1. model SiOCH: methylated a-SiO2, 2.8 Si-CH3 nm⁻², 1.4 OH nm⁻², reaction O-H* + HfCp(NMe2)3 → O-Hf(C5H5)(NMe2)2* + HNMe2 (HfCp(NMe2)3 = (cyclopentadienyl)tris(dimethylamido)hafnium), in-plane cell area 1.45 nm²: ωB97M-V//r²SCAN+rVV10 (remark: not checked against measurements; one patch of a glass that a learned potential made; the slab may have a lower form) reaction energy to the adsorbed products, relative to the separated reactants -2.30 eV, overall energy change of reaction from isolated reactants to isolated products -1.61 eV, gaseous product desorption energy 0.70 eV
2. elementary step Rh(CH2CHCH)(CO)2* + * → Rh(CO)2* + CH2CHCH* on Rh(211): optB88-vdW//rev-vdW-DF2 (remark: this method puts whole depositions too far uphill) reaction energy at infinite separation of the adsorbed species 0.04 eV
3. elementary step CH3C(CH2)(CH3)N* + * → CH3C(CH3)N* + CH2* on Mo(111): r²SCAN+rVV10//rev-vdW-DF2 (remark: not checked against measurements) reaction energy at infinite separation of the adsorbed species -0.06 eV
4. surface reaction CH3CH2CH2CH2_ads → CH3CH2CH2CH_ads + H_ads on single-crystal Ru(0001): optB88-vdW//rev-vdW-DF2 (remark: not checked against measurements) reaction energy at infinite separation of the adsorbed species -0.35 eV